Calculated properties

Task: estimate the r2SCAN result for the S–Sn complex (S_O–Sn_Si) in low quartz (silicon dioxide) (lowest formation energy configuration for each q) (remark: the supercell may bias an open shell's anisotropy; not checked against measurements).
Answer: lowest principal value of the elastic dipole (positive if it expands the crystal) (charge +1, Fermi level at the valence band top) 0.2 eV, middle principal value of the elastic dipole (positive if it expands the crystal) (charge +1, Fermi level at the valence band top) 5.2 eV and highest principal value of the elastic dipole (positive if it expands the crystal) (charge +1, Fermi level at the valence band top) 11.0 eV

Q: What does HSE06 give for the Cd–Zn complex (Cd_Ga–Zn_Ga) in α-gallium(III) nitride (lowest formation energy configuration for each q) (remark: not checked against measurements)?
A: The lowest principal value of the elastic dipole (positive if it expands the crystal) (charge -1, Fermi level at the valence band top) is 7.6 eV, the middle principal value of the elastic dipole (positive if it expands the crystal) (charge -1, Fermi level at the valence band top) is 13.9 eV and the highest principal value of the elastic dipole (positive if it expands the crystal) (charge -1, Fermi level at the valence band top) is 16.6 eV.

Task: estimate the r2SCAN result for the Al–N complex (Al_Zr–N_O) in monoclinic zirconium dioxide [P21/c] (lowest formation energy configuration for each q) (remark: the supercell may bias an open shell's anisotropy; not checked against measurements).
Answer: lowest principal value of the elastic dipole (positive if it expands the crystal) (charge +3, Fermi level at the valence band top) -4.2 eV, middle principal value of the elastic dipole (positive if it expands the crystal) (charge +3, Fermi level at the valence band top) 4.5 eV and highest principal value of the elastic dipole (positive if it expands the crystal) (charge +3, Fermi level at the valence band top) 6.7 eV

Task: estimate the r2SCAN result for Li on Ga's site next to Zn on Ga's site in β-Ga2O3 [C2/m] (in its lowest form at each charge) (remark: the pair may not be bound; the supercell may bias an open shell's anisotropy; not checked against measurements).
Answer: lowest principal value of the elastic dipole (positive if it expands the crystal) (charge -2, Fermi level at the valence band top) 5.0 eV, middle principal value of the elastic dipole (positive if it expands the crystal) (charge -2, Fermi level at the valence band top) 6.7 eV and highest principal value of the elastic dipole (positive if it expands the crystal) (charge -2, Fermi level at the valence band top) 7.4 eV

Q: What does HSE06 give for substitutional Hg (Hg_Ge) in germanium-I (lowest formation energy configuration for each q) (remark: the spin is unsure)?
A: The lowest principal value of the elastic dipole (positive if it expands the crystal) (charge 0) is 2.2 eV, the middle principal value of the elastic dipole (positive if it expands the crystal) (charge 0) is 2.2 eV and the highest principal value of the elastic dipole (positive if it expands the crystal) (charge 0) is 10.0 eV.

Q: What does HSEsol give for Ag on Zn's site next to a vacancy of O in wurtzite ZnO [P63mc] (in its lowest form at each charge) (remark: not checked against measurements)?
A: The lowest principal value of the elastic dipole (positive if it expands the crystal) (charge -1, Fermi level at the valence band top) is -4.7 eV, the middle principal value of the elastic dipole (positive if it expands the crystal) (charge -1, Fermi level at the valence band top) is -4.5 eV and the highest principal value of the elastic dipole (positive if it expands the crystal) (charge -1, Fermi level at the valence band top) is -2.7 eV.

Task: estimate the HSE06 result for the Ga–vacancy complex (Ga_In–V_In) in bixbyite indium(III) oxide [Ia-3] (lowest formation energy configuration for each q) (remark: not checked against measurements).
Answer: lowest principal value of the elastic dipole (positive if it expands the crystal) (charge -1, Fermi level at the valence band top) -14.4 eV, middle principal value of the elastic dipole (positive if it expands the crystal) (charge -1, Fermi level at the valence band top) -6.6 eV and highest principal value of the elastic dipole (positive if it expands the crystal) (charge -1, Fermi level at the valence band top) -3.6 eV

Q: What does HSE06 give for a defect pair of C on the Si site and vanadium on the Si site in 4H-silicon carbide [P63mc] (lowest formation energy configuration for each q) (remark: not checked against measurements)?
A: The lowest principal value of the elastic dipole (positive if it expands the crystal) (charge -1, Fermi level at the valence band top) is -8.2 eV, the middle principal value of the elastic dipole (positive if it expands the crystal) (charge -1, Fermi level at the valence band top) is -6.5 eV and the highest principal value of the elastic dipole (positive if it expands the crystal) (charge -1, Fermi level at the valence band top) is -3.5 eV.

Q: What does HSE06 give for the Mg–vacancy complex (Mg_Al–V_O) in theta-aluminum oxide (lowest formation energy configuration for each q) (remark: not checked against measurements)?
A: The lowest principal value of the elastic dipole (positive if it expands the crystal) (charge -1, Fermi level at the valence band top) is 1.2 eV, the middle principal value of the elastic dipole (positive if it expands the crystal) (charge -1, Fermi level at the valence band top) is 4.1 eV and the highest principal value of the elastic dipole (positive if it expands the crystal) (charge -1, Fermi level at the valence band top) is 4.4 eV.

Q: What does HSE06 give for P on Si's site next to Y on Hf's site in HfSiO4 [I41/amd] (in its lowest form at each charge) (remark: not checked against measurements)?
A: The lowest principal value of the elastic dipole (positive if it expands the crystal) (charge -2, Fermi level at the valence band top) is 17.4 eV, the middle principal value of the elastic dipole (positive if it expands the crystal) (charge -2, Fermi level at the valence band top) is 19.5 eV and the highest principal value of the elastic dipole (positive if it expands the crystal) (charge -2, Fermi level at the valence band top) is 28.6 eV.

Task: estimate the HSE06 result for Al on Sn's site next to Ta on Sn's site in rutile SnO2 [P42/mnm] (in its lowest form at each charge) (remark: the supercell may bias an open shell's anisotropy; not checked against measurements).
Answer: lowest principal value of the elastic dipole (positive if it expands the crystal) (charge +1, Fermi level at the valence band top) -16.6 eV, middle principal value of the elastic dipole (positive if it expands the crystal) (charge +1, Fermi level at the valence band top) -16.6 eV and highest principal value of the elastic dipole (positive if it expands the crystal) (charge +1, Fermi level at the valence band top) -3.7 eV

Task: estimate the DD-r2SCAN result for the Be–H complex (Be_Ga–H_i) in CuAu-I ordered In0.5Ga0.5As (ordered alloy, lowest-energy configuration for each charge state) (remark: not checked against measurements).
Answer: lowest principal value of the elastic dipole (positive if it expands the crystal) (charge 0) -1.9 eV, middle principal value of the elastic dipole (positive if it expands the crystal) (charge 0) -1.2 eV and highest principal value of the elastic dipole (positive if it expands the crystal) (charge 0) 3.1 eV

Q: What does DD-r2SCAN give for the Mg–vacancy complex (Mg_In–V_P) in ZB indium(III) phosphide (lowest formation energy configuration for each q)?
A: The lowest principal value of the elastic dipole (positive if it expands the crystal) (charge +2, Fermi level at the valence band top) is 7.9 eV, the middle principal value of the elastic dipole (positive if it expands the crystal) (charge +2, Fermi level at the valence band top) is 10.3 eV and the highest principal value of the elastic dipole (positive if it expands the crystal) (charge +2, Fermi level at the valence band top) is 10.3 eV.

Task: estimate the HSE06 result for a Cr interstitial defect (Cr_i) in hafnia [Pca21] (ground-state configuration along the migration path) (remark: the supercell may bias an open shell's anisotropy; not checked against measurements).
Answer: lowest principal value of the elastic dipole (positive if it expands the crystal) (charge 0) 12.2 eV, middle principal value of the elastic dipole (positive if it expands the crystal) (charge 0) 15.2 eV and highest principal value of the elastic dipole (positive if it expands the crystal) (charge 0) 17.4 eV

Q: What does r2SCAN give for interstitial Pd in alpha-quartz GeO2 [P3121] (in the lowest form on its migration path) (remark: a rival form or path lies close; not checked against measurements)?
A: The lowest principal value of the elastic dipole (positive if it expands the crystal) (charge 0) is 2.6 eV, the middle principal value of the elastic dipole (positive if it expands the crystal) (charge 0) is 5.1 eV and the highest principal value of the elastic dipole (positive if it expands the crystal) (charge 0) is 8.6 eV.

Task: estimate the HSE06 result for a Cl interstitial defect (Cl_i) in zinc-blende ZnS (ground-state configuration along the migration path) (remark: a rival form or path lies close; not checked against measurements).
Answer: lowest principal value of the elastic dipole (positive if it expands the crystal) (charge +1, Fermi level at the valence band top) 10.2 eV, middle principal value of the elastic dipole (positive if it expands the crystal) (charge +1, Fermi level at the valence band top) 13.0 eV and highest principal value of the elastic dipole (positive if it expands the crystal) (charge +1, Fermi level at the valence band top) 19.4 eV